Formula	Symmetry	System	Functional	Remark	Result
bare (0001) face of ruthenium	-	reaction [C2H5O]* + MoO2Cl2 → Cl* + [C2H5O]MoO2Cl at a full inhibitor layer of ethanol (bound by EtOH → C2H5O* + ½ H2; 5.7 per nm²), at a gas pressure of 10 Pa, in a 1.57 nm² simulation cell	transition-state theory on rev-vdW-DF2//r2SCAN+rVV10	not checked against measurements; a higher saddle may lie on the way; a lower path may exist; from a constrained structure, not a true saddle; the adsorbed precursor is ionized, so this holds only at about one per cell; the top may be a constrained point on the way into the layer; with estimated vibrations	log10 of the site-normalised net rate (s⁻¹) at 250 °C, parallel reactions not considered -1.7; log10 of the site-normalised net rate (s⁻¹) at 400 °C, parallel reactions not considered -1.4; log10 of the site-normalised net rate (s⁻¹) at 550 °C, parallel reactions not considered -1.2
bare AlN(10-10) surface	-	surface Al atom (bonded to 3 N, and to C of the adsorbate; 0.1 Å above the adsorbate-free surface's top heavy atom) beside reacted AlMe3 (split into C2H6Al (on Al and N) and CH3 (on Al)), θ = 1.08 nm⁻²	r2SCAN on r2SCAN+rVV10 geometries	other products may be lower	net Bader charge of the aluminum atom in the ground state 2.37 e; Bader charge of Al with the core hole (hole charge included) 2.55 e
β-Si3N4(0001) (OH: 6.0 nm⁻², NH: 6.0 nm⁻²)	-	etch step (*N)2(*NH)SiF + HF(g) + NH3(g) → (*N)(*NH)SiF2 + *NH + NH3(g) (HF breaking the Si-N back bond (to *N), with NH3 as the proton's relay), cell area 1.50 nm²	RPBE//r2SCAN+rVV10	not checked against measurements; the surface is metastable, as it has a lower form	energy of co-adsorption of both molecules prior to reaction (exothermic negative) -0.76 eV; energy of reaction for infinitely separated reactants and products 0.72 eV; reaction energy E_rxn (separated reactants to separated products, best of the sites sampled) 0.12 eV; ΔE_rxn from isolated reactants to adsorbed products (before desorption) 0.57 eV
siloxane-bridged (0001) surface of α-quartz SiO2, initially bare, after substitution of 2 F for each of 1.4 O atoms per nm²	-	1.44 nm² supercell	r2SCAN+rVV10	-	vacuum potential energy step change from the unmodified surface, relative to the deep-slab potential 0.14 eV
molybdenum disilicide	I4/mmm	Pd_Mo	LAK + defect scattering theory	not checked against measurements; only the initial slope, as a whole at.% may add far less	Δρ_0,avg/c in the dilute limit 160 μΩ cm per at.%
the aqueous oxidation of the Si-Si bond of SiH2(OH)-SiH(SiH3)2 (a cluster model of silicon) by H2O2	-	3 further explicit waters, etchant at 1 mol/L, multistep oxidation	ωB97M-V/C-PCM//B3LYP-D4	this method missed its lab check; the change with temperature is unreliable	lg(k/s⁻¹) per bond from Eyring theory at 80 °C and c(etchant) = 1 mol/L -2.2
single Ru adatom on suspended single-layer 1H-MoS2 containing one S vacancy in its upper face, at 6% biaxial tension	-	-	RPBE on r2SCAN+rVV10 geometries	the same calculation in r2SCAN+rVV10 missed its lab check	E_bind at the most favourable binding site, free-atom reference, positive when bound 4.78 eV; transition-state energy relative to the isolated atom, for passage through the sheet -3.28 eV; energy relative to an adatom on the pristine sheet at its deepest site -2.19 eV; saddle-point energy for permeation through the sheet, relative to an adatom on the pristine sheet -0.69 eV
TaN	P-6m2	WC-type structure, in tension along [10-10], other stresses relaxed	r²SCAN	-	length of the most stretched Ta–N bond at 0% tensile strain 2.226 Å; length of the most stretched Ta–N bond at 1% tensile strain 2.236 Å; length of the most stretched Ta–N bond at 2.5% tensile strain 2.254 Å; length of the most stretched Ta–N bond at 5% tensile strain 2.284 Å; length of the most stretched Ta–N bond at 7.5% tensile strain 2.318 Å; length of the most stretched Ta–N bond at 10% tensile strain 2.356 Å
fcc Cu(111) / Lu-terminated CrB-type LuSi(010) junction	-	listed bottom to top, 6:2 surface-cell match, strain ≤ 3%, close-packed rows parallel	PBEsol	the same calculation in r2SCAN missed its lab check; an idealized interface	work of adhesion between the lower Cu and the upper LuSi 2.44 J/m²
aluminum diffusion along the Σ5 (210)[001] symmetric tilt grain boundary in fcc copper	-	-	RPBE	the same calculation in r2SCAN missed its lab check	ΔE_sub of Al relative to the most stable Al state there 0.00 eV; energy difference between the substitutional Al–vacancy pair on Cu sites and the most stable state of Al there 0.33 eV; relative energy of the Al interstitial or interstitialcy, referenced to the most stable Al state there 0.29 eV
H-covered 4H-SiC(0001) with bilayer steps	-	reaction H* + H* → H2(g) (recombinative desorption) at two neighbouring atoms of a step's edge (C-H and C-H), 2.62 nm² cell	rev-vdW-DF2//r2SCAN+rVV10	r2SCAN+rVV10 missed its lab check on barriers; a higher saddle may lie on the way; a spin crossing wasn't calculated; the saddle covers only part of the step	E_a 4.55 eV
the gas-phase reaction Al(CH3)I2 → AlI2 + CH3	-	-	a collision-limit estimate on ωB97M-V//PBE0-D3(BJ) with Lindemann falloff	not checked against measurements	common logarithm of an upper bound to k in s⁻¹ at 300 °C, N2 bath gas at 100 Pa -13.3
α-aluminium oxide	R-3c	As_Al, relaxed off-site As configuration, -2 charge state	HSE06	-	on-site spring constant k_min of arsenic in the most compliant direction 16.1 eV/Å²; intermediate principal on-site spring constant k_mid of arsenic 21.1 eV/Å²; on-site IFC of As (stiffest axis) 21.1 eV/Å²
O vacancy in amorphous In–Ga–Zn–O with a cation ratio In:Ga:Zn of 1:2:1	-	number of atoms: 171, sample index: 4	HSE06 + transition-state theory with r2SCAN prefactors	a learned potential made the glass; not checked against measurements; corrected for the glass's own relaxation	log10 of the defect diffusion coefficient in cm²/s for charge state +2 at 100 °C -27.2; log10 of the defect diffusion coefficient in cm²/s for charge state +2 at 200 °C -21.8; log10 of the defect diffusion coefficient in cm²/s for charge state +2 at 300 °C -18.2; log10 of the defect diffusion coefficient in cm²/s for charge state +2 at 400 °C -15.7
rutile germanium oxide	-	Hf_Ge, defect conc. 1E20/cm³, charge 0	HSE06 (partly with r2SCAN force constants) + T-matrix and Boltzmann transport	the same calculation in r2SCAN missed its lab check	avg. phonon-defect scattering rate (ΔIFC only, f = 1.5 THz) 0.22 ns⁻¹; avg. phonon-defect scattering rate (ΔIFC only, f = 2 THz) 0.77 ns⁻¹; avg. phonon-defect scattering rate (ΔIFC only, f = 3 THz) 97 ns⁻¹; avg. phonon-defect scattering rate (ΔIFC only, f = 4 THz) 30 ns⁻¹; avg. phonon-defect scattering rate (ΔIFC only, f = 6 THz) 51 ns⁻¹; avg. phonon-defect scattering rate (ΔIFC only, f = 8 THz) 56 ns⁻¹
dissociative electron ionisation of an isolated GeF2Br2 molecule giving neutral GeFBr2, F⁺ and 2 outgoing electrons	-	-	ωB97M-V//ωB97X-D3(BJ)	not checked against measurements	0 K thermochemical threshold energy 22.46 eV
alpha-aluminum trifluoride	-	W_i	DD-RSH-CAM	a lower state may be missing; this method missed its lab check on levels	no-phonon line energy for electron trapping by the defect in charge state +3 7.90 eV; Franck–Condon shift for electron capture at charge +3 2.88 eV; average vibrational quantum for electron capture by a centre of charge +3 49 meV; lower bound on the HR factor for electron capture at charge +3 58.4; classical energy barrier to non-radiative electron capture by the defect in charge state +3 2.19 eV; PL peak position for radiative electron capture by the +3 charge state 5.02 eV
YCo2Si2	I4/mmm	after r2SCAN structural relaxation	LAK + Boltzmann transport with a constant mean free path	the same calculation in r2SCAN missed its lab check	295 K Hall concentration (unsigned, from the mean Hall coefficient) 2.46 ×10²² cm⁻³; Hall mobility at 295 K normalized to a 1 nm mean free path 1.59 cm²/(V s)
zinc-blende GeSi	F-43m	Mg on Si's site, ordered model, charge -2	PBEsol (partly with r2SCAN force constants) + T-matrix	not checked against measurements; the change in the bonds probably reaches beyond the atoms calculated; the real, disordered material conducts heat much less well	resonance frequency for phonon scattering 1.9 THz
palladium cobaltate delafossite	-	after r2SCAN structural relaxation	PBEsol + Boltzmann transport with a constant mean free path	the same calculation in r2SCAN missed its lab check; the mean Hall coefficient's sign depends on the scattering that is assumed; so anisotropic that a polycrystal's value can lie far from the mean; numerically unsure, as it hardly conducts in one direction	normal Hall coefficient at 295 K (low field along a, negative for n-type conduction) -3.59 ×10⁻¹⁰ m³/C; low-field ordinary Hall coefficient R_H at 295 K for B ∥ c -2.25 ×10⁻¹⁰ m³/C; low-field ordinary Hall constant at 295 K, averaged over field directions (positive if hole-like) -3.15 ×10⁻¹⁰ m³/C
SiFI3* → SiFI2* + I* on the Si-terminated C54-TiSi2(111) surface	-	-	RPBE//rev-vdW-DF2	not checked against measurements	reaction energy relative to isolated adsorbed species, without coadsorbate interactions -1.06 eV
interstitial H in amorphous Ga-Zn oxide (Ga:Zn = 2:1)	-	charge -1, with H bonded to Ga at 1.59 Å, and 2.40 Å from the nearest O	r²SCAN	a learned potential made the glass; this method's wavenumbers just missed their lab check	highest harmonic vibrational frequency of H 1816 cm^-1; H Bader charge -0.44 e
AlBrI(ads) → AlBr(ads) + I(ads) on Al3Sc(111) with mixed Al/Sc termination	-	-	RPBE//rev-vdW-DF2	-	energy barrier for the surface reaction from the adsorbed initial state 0.06 eV
oxygen-deficient Y-doped rutile TiO2 (2 Ti-site Y and 1 O vacancy in 8 f.u.)	-	fully strained (110) epilayer on RuO2, lowest-energy configuration sampled, SG Cm, axes as in ideal rutile, a ≤ b	LDA	not checked against measurements; the rutile cell is partly reconstructed; for one orientation of the dopants; undoped rutile TiO2 comes out much too soft; includes local shifts around the defects	polar displacement parallel to a averaged over titanium sites 0.092 Å; mean polar off-centring of titanium along the b axis 0.023 Å; mean Ti polar displacement ⟨u_c⟩ 0.000 Å